Simulation summary

With RPBE, we obtain for the (001) surface of CoNi3Pt2 in C2/m (slab: large) an adsorption energy of O by RPBE of 1.45 eV. Calculations on Al₆Be₄O₁₂S in I4̄3m with r2SCAN yield a volume of 11.1 Å³/atom. With r2SCAN, we obtain for Mg2Ti3O8 in P63mc a volume of 10.9 Å³/atom. Calculations on rock-salt ScN with PBEsol yield a net magnetic moment of 0.00 μB/atom. With r2SCAN, we obtain for Al₂InScO₆(112̄0) in P3̄m1 a surface energy of 1.49 J/m2. With r²SCAN+rVV10, we obtain for ScRbO₂ in P6₃/mmc a density of 4.67 g/cm³, an energy above competing phases of -48 meV/atom and a cohesive energy of 5.69 eV/atom. With r2SCAN, we obtain for the (100) surface of Rb2AgSbO4 in P4/mmm an ionization energy of 3.75 eV. With r2SCAN, we obtain for TiSc₂CO₂(101̄0) in P6₃/mmc a work function of 2.99 eV. With r2SCAN, we obtain for Al₂Ca₃Te₂O₁₂(1̄11) in P1 (remark: may be polar) a surface energy of 1.54 J/m2. With r2SCAN, we obtain for orthorhombic perovskite HfBaS₃ a formation energy of -2.14 eV/atom. Calculations on Tl₂Ba₃P₄ in C2/c with r2SCAN yield a net magnetic moment of 0.00 μB/atom. With r2SCAN, we obtain for MgCu2-type Os₂Ce a formation energy of -0.23 eV/atom. With r²SCAN+U+rVV10, we obtain for Ti₃Y₂Cs₂O₁₀(100) in C2/c an ionization energy of 2.89 eV. Calculations on ZnGeO3 in C2/m with PBEsol yield a density of 5.56 g/cm³ and an energy above competing phases of 72 meV/atom. Calculations on ordered Mg₀.₅Zn₀.₅O in I4₁/amd (gap: G0W0, wavelength: 589, thickness: 500) with an independent-particle absorption spectrum (r²SCAN, shifted to G0W0's gap) yield a computed height of the onset of absorption above the band gap of 1.18 eV, a refractive index at 589 nm of 1.86 and a birefringence at 589 nm of 0.025. Calculations on MoW₂Fe₂O₁₂ in P2₁/c with r²SCAN+U yield a formation energy of -1.96 eV/atom. Calculations on IrSiSe3 in R-3 with HSE06 yield a computed least direct gap of 1.63 eV and a computed band gap with spin-orbit coupling of 1.58 eV. With r2SCAN, we obtain for SrSi6N8 in Pmn21 a shear modulus of 106 GPa and a Young's modulus of 263 GPa. With r2SCAN, we obtain for W₂AlKO₈ in P3̄m1 an electron self-trapping energy of 1.00 eV, a depth of the self-trapped electron's level of 2.42 eV and a depth of the level of an electron self-trapped on W of 2.42 eV. Calculations on MoBa₂O₄ in I4/mmm with r2SCAN yield a volume of 15.7 Å³/atom. With r2SCAN, we obtain for Be4TeSe3 in I-42m a net magnetic moment of 0.00 μB/atom. With a hydrogen-like model (on r²SCAN's band mass), we obtain for interstitial H in In2S3 in I41/amd (remark: a hydrogen-like estimate) a defect's deepest level by DD-RSH-CAM, from the nearer band edge of 0.02 eV and an interstitial hydrogen's donor level below the conduction-band bottom, by DD-RSH-CAM of 0.02 eV. Calculations on CdSe₃I₂(001) in P1̄ with r2SCAN yield a surface energy of 0.06 J/m2. Calculations on Al₇Fe₉Nb₈ in R3̄m with r2SCAN yield a formation energy of -0.27 eV/atom. Calculations on TaO(111) in Pm3̄m with PBEsol yield a surface energy of 2.43 J/m2. Calculations on Bi₃B₅O₁₂(001) in Pnma with HSE06, as a correction to r²SCAN+rVV10 yield an ionisation energy by HSE06 of 8.87 eV. Calculations on LaY2N3 in P61 with r2SCAN yield a volume of 18.6 Å³/atom. Calculations on CsRbSH₂Se in P2₁/m with r²SCAN+rVV10 yield a bulk modulus of 13 GPa. With r2SCAN, we obtain for Nb4V3Cr3Si2 in P-6m2 a volume of 14.2 Å³/atom. With r2SCAN, we obtain for ThGe(101̄1) in P6₃/mmc a surface energy of 1.34 J/m2. Calculations on Zr₃Lu₄O₁₂ in P1̄ with r2SCAN yield a volume of 12.8 Å³/atom. Calculations on AlBiO₃ in R3̄ with r2SCAN (remark: without LO-TO splitting) yield a highest zone-center phonon frequency of 744 cm-1.